{"compound": "Th2COSe", "space_group": "P3m1", "method": "r2SCAN+rVV10", "cell volume per atom [Å^3/atom]": 20.5}
{"compound": "Pd2RaP2", "space_group": "P4/mmm", "method": "r2SCAN", "cell volume per atom [Å^3/atom]": 21.9}
{"compound": "B2 AlY", "method": "r2SCAN+rVV10", "cell volume per atom [Å^3/atom]": 23.2}
{"compound": "Ga3AlO6", "space_group": "R3", "method": "r2SCAN", "cell volume per atom [Å^3/atom]": 9.3}